Calculated properties

Task: estimate the PBEsol result for Ru_{Ag} in elemental silver (remark: this method missed its lab check).
Answer: relaxation volume -3.6 Å³, slope of the formation energy with tensile biaxial strain in the (111) plane 30 meV/% and slope of the formation energy with tensile strain under uniaxial stress along [100] 4 meV/%